First-principles data

| Compound | Space group | System | Method | Result | experimental value |
|---|---|---|---|---|---|
| Bi2Te3 (bismuth(III) telluride) | R-3m | start: r²SCAN | GW (G0W0@r2SCAN) | calculated E_gap 0.65 eV | band gap 0.15 eV (0 K) |
| BaCd(SeO3)2 | Pnma | - | r2SCAN | G 17 GPa; modulus of elasticity 45 GPa | - |
| SrCu4Sn2 | I4/mcm | (310) surface plane | PBEsol | surface energy σ 0.94 J/m² | - |
| La2MgO2Se2 | P4_2/nmc | - | r2SCAN | bulk modulus B_0 69 GPa | - |